PET-OMat-S (machine-learned potential) gives triclinic Fe₃Co₄PdB₈ (P1) a bulk modulus K of 270 GPa.